DFT results

cyclo[CCCHCHCH](ads) on RuAl(100), Al-terminated / optB88-vdW//rev-vdW-DF2 (remark: the same calculation in rev-vdW-DF2 missed its lab check) / E_f (vs. CH4(g), H2(g)) 5.41 eV